First-principles data

the intermediate in the aqueous cleavage of the Ge-Ge bond of GeH-Ge at a corner of a ten-atom cage cut from germanium and capped with H, as on a (111) face (a cluster model of germanium) by HF (3 further explicit waters, etchant at 1 mol/L, dissociative path; at this point: with the bond broken and nothing in its place) was studied in ωB97M-V/SMD//B3LYP-D4, where its Wiberg bond index of the Ge–Ge bond to the leaving group equals 0.18, its q<sub>IAO</sub>(central Ge) equals 0.35 e and its q<sub>IAO</sub>(leaving Ge) equals 0.49 e.
Within HSE06 ΔSCF on r2SCAN+rVV10 geometries, a C atom (in C4H12NSi; bonded to 3 H and N; one of 2 alike) of reacted SiMe3(NMe2) (split into C4H12NSi (on C) and CH3 (on C)) on bare diamond(100), with symmetric dimers (2×1) (coverage 0.99 per nm²) (remark: not checked against measurements; other products may be lower) is found to have a XPS chemical shift of C 1s with respect to C bonded to 3 H and one N in gaseous (dimethylamino)trimethylsilane of -0.21 eV.
Within r2SCAN meta-GGA, an added Ca atom in a-ZrO<sub>2</sub> (E<sub>F</sub> = (E<sub>VBM</sub> + E<sub>CBM</sub>)/2) (remark: not checked against measurements; a learned potential made the glass) is found to have a lowest-energy charge state of 2 e.
SiH(CH<sub>3</sub>)<sub>3</sub> + NH<sub>2</sub> → Si(CH<sub>3</sub>)<sub>3</sub> + NH<sub>3</sub> (abstraction, gas phase) was studied in PBE0-D3(BJ)//ωB97X-D3(BJ) (remark: the same calculation in ωB97M-V missed its lab check on activation energies), where its enthalpic barrier at 298 K from infinitely separated reactants along the doublet reaction path equals 1.2 kJ mol⁻¹.
Interstitial S in Ta2N (P-31m) (most stable site, S takes a site of N and pushes that atom out, S next to 6 Ta and 1 N, host N displaced off the lattice sites, S taken from H2S with release of H2) was studied in r2SCAN meta-GGA (remark: not checked against measurements; the lowest interstitial has a host atom off its site, which may take a high barrier to reach; in the undisturbed crystal it would dissolve less, bind to vacancies more strongly and perhaps move faster), where its solution energy without ZPE correction equals 2.97 eV and its E<sub>sol</sub> (with ZPE) equals 2.92 eV.
Within r2SCAN+rVV10//rev-vdW-DF2, the reaction Mo((CH3)3CN)2(N(CH3)2)2* → Mo((CH3)3CN)2(CH3NCH2)(N(CH3)2)* + H* on Si-terminated tetragonal MoSi2(112) precovered with 2.4 N(CH3)2 per nm² (supercell area of 1.65 nm²) (remark: the same calculation in rev-vdW-DF2 missed its lab check on clean surfaces' barriers) is found to have a transition-state energy relative to the adsorbed reactant of 1.89 eV and a transition-state energy relative to the gas-phase reactant of -0.78 eV.
Within rev-vdW-DF2, the reaction AlCl3* → AlCl2* + Cl* on Al-terminated θ-CuAl2(001) precovered with 2.2 acac per nm² (1.83 nm² cell, acac: acetylacetonate) (remark: this method missed its lab check on clean surfaces' barriers; the saddle has no imaginary mode on a rigid slab; the surface itself rearranges; counts from the reactant's rearranged layer; the top may be too high, as its layer is in a higher form than the reactant's; the clean surface's cell may differ in width) is found to have a ΔE<sub>TS</sub> relative to the clean surface (gas-phase reference for both) of 0.16 eV.
Al-N bond cleavage in Al(OH)<sub>2</sub>(H<sub>2</sub>O)-NHAl(OH)<sub>2</sub>(H<sub>2</sub>O) by (COOH)2(aq), with Al(OH)<sub>2</sub>(H<sub>2</sub>O)-NHAl(OH)<sub>2</sub>(H<sub>2</sub>O) as a model cluster for AlN (extra explicit waters: 3, etchant: 1 M, path: new group binds to the metal first) was studied in LC-ωPBE-D3(BJ)/SMD//B3LYP-D4 (remark: this method missed its lab check; the change with temperature is unreliable; the metal has fewer neighbors than in many solids, so may react far more easily than its film; the metal may hold too few waters; ωB97M-V's barriers on metals are below measured ones; forms with a further bridge, which can be much lower, were left out), where its log10 of the reaction rate per bond in 1/s from the Eyring equation at 80 °C with 1 M etchant equals 1.5.